bond-switch-generated a-SiO2 of normal density, one H2 molecule, at the bottleneck of one simulation cell, within a ring of 7 Si and 7 O, centered 2.39 Å from the nearest atom of the unperturbed glass, shortest contact H···O 2.39 Å by r²SCAN+rVV10 (remark: the glass is a bond-switching model) → length of the hop over the barrier 5.6 Å, largest net move of an atom of the glass in the hop over the barrier 0.1 Å, barrier of that single hop from its shallower side (at coarser settings) 0.25 eV, barrier of that single hop from its deeper side (at coarser settings) 0.28 eV
the gas-phase ion-pair formation e⁻ + AlMe2(OPh) → AlMe(OPh)⁺ (rearranged) + CH3⁻ + e⁻ by r²SCAN-D4//ωB97X-D3(BJ) (remark: not checked against measurements) → thermochemical threshold energy at 0 K 9.76 eV
amorphous In-Ga-Zn oxide (In:Ga:Zn = 1:2:1), Ga atom (neighbours O at 1.80, 1.86 and 1.92 Å; nearest metal Ga at 2.78 Å; 2.54 Å from the defect) with the most spin in its sphere at an O vacancy holding one H (charge 0; as H on metal; the missing O was bonded to 1 In, 1 Ga and 1 Zn; nearest metals In at 2.0 Å, Zn at 2.1 Å, Ga at 2.5 Å, Ga at 3.2 Å and Zn at 3.5 Å) by HSE06 on r²SCAN geometries (remark: not checked against measurements; a learned potential made the glass; this method's Ga and In couplings were 30 to 70% too small in two measured radicals; the isotropic part lacks core polarization; this form is never the stable one in HSE06) → isotropic ⁶⁹Ga hyperfine coupling 1327 MHz, principal ⁶⁹Ga hyperfine value (smallest in size) 1254 MHz, principal ⁶⁹Ga hyperfine value (middle in size) 1260 MHz, principal ⁶⁹Ga hyperfine value (largest in size) 1466 MHz
the reaction Ru(EtCp)2* → Ru(cyclo[C(CHCH3)CHCHCHCH])(EtCp)* + H* on Al-terminated RuAl(100) by harmonic transition-state theory on RPBE//rev-vdW-DF2 → log10 of the reaction probability per collision from the gas (300 °C) -20.0
SiO2 on the polar faces of GaN, Si atom (bonded to 4 O at 1.58 to 1.66 Å; 4.4 Å from the defect's centre; 2.4 Å into the amorphous SiO2 from the interface at the N face (000-1) of GaN) at interstitial H (charge -1; 4.0 Å into the amorphous SiO2 from the interface at the N face (000-1) of GaN) in a stack by HSE06 hybrid DFT (remark: one small model of the interface; atoms move off their sites) → intrinsic-atomic-orbital (IAO) charge of Si (ground state) 1.79 e
(Mg, Ti)-codoped w-AlN with Mg on 8.33% and Ti on 8.33% of cation sites, (0001) film, equibiaxial strain -2%, one SQS realization, cell contents Al40Mg4Ti4N48 by DFT-LDA (remark: the same calculation in HSE06 missed its lab check) → calculated band gap (counting any defect levels) 2.04 eV
bixbyite In2O3 (Ia-3), Au migration by the interstitial mechanism, path: the lowest for long-range travel, charge +3 by HSE06 hybrid DFT (remark: not checked against measurements) → migration barrier 1.64 eV, migration volume (positive if pressure raises the barrier) 1.1 Å³, slope of the migration barrier with tensile biaxial strain in the (001) plane (minimum over orientations) -70 meV/%, slope of the migration barrier with tensile biaxial strain in the (001) plane (maximum over orientations) 53 meV/%, slope of the migration barrier with tensile strain under uniaxial stress along [110] (minimum over orientations) -55 meV/%, slope of the migration barrier with tensile strain under uniaxial stress along [110] (maximum over orientations) 90 meV/%
amorphous multicomponent oxide with In, Ga and Zn cations in a mole ratio of 2:2:1, Ga atom (bonded to 4 O; 2.58 Å from the defect) at interstitial H (charge -1; as a hydroxyl; nearest metals Ga at 2.6 Å, In at 2.6 Å, Ga at 2.6 Å, In at 2.7 Å and Ga at 3.1 Å) by HSE06 on r²SCAN geometries (remark: such values missed their lab check; a learned potential made the glass; it may ionize in a larger cell; metals trap two of the electrons, and in HSE06 such forms are almost never as stable as charge +1) → quadrupole coupling C_Q of ⁷¹Ga -32.9 MHz
aqueous cleavage of the Si-O bond of Si(OSi(OH)3)F2-OSi(OH)3 (a cluster model of SiO2) by H3PO4, 3 additional explicit water molecules, 1 M etchant, associative mechanism by ωB97M-V/C-PCM//B3LYP-D4 (remark: this method missed its lab check) → Gibbs energy barrier at 25 °C (largest rise from the reactants or any minimum reached first) 49.7 kJ/mol, log10 of the Eyring rate per bond in s⁻¹ (25 °C, 1 mol/L of etchant) 4.1
niobium (Im-3m) by RPBE + Boltzmann transport with electron-phonon scattering (remark: the phonons aren't converged) → phonon-limited resistivity at 295 K 17.7 μΩ cm, electron mean free path at 295 K, as ρλ over the phonon-limited resistivity 2.27 nm
solid In(C9H19N2)2Cl (C9H19N2 has SMILES CCC(=NC(C)C)[N-]C(C)C), molecular solid in C2/c, primitive cell of 2 formula units, assumed to pack like the corresponding aluminum compound by r²SCAN+rVV10//rev-vdW-DF2 (remark: the same calculation in rev-vdW-DF2 missed its lab check on differences between like compounds) → static sublimation energy (no vibrations) 136.3 kJ/mol, sublimation enthalpy at 298 K (estimated as the static energy minus 2RT) 131.3 kJ/mol
(Gd,Si):ZrO2, tetragonal P42/nmc, 6.25% Gd plus 3.12% Si cation-site substitution with compensating vacancies on 1.56% of O sites, relaxed lattice parameters and positions (zero stress), one Zr29Gd2SiO63 SQS, no configurational averaging by r²SCAN+rVV10 (remark: not checked against measurements) → shortest edge of the pseudocubic cell 5.104 Å, middle edge of the pseudocubic cell 5.104 Å, longest edge of the pseudocubic cell 5.172 Å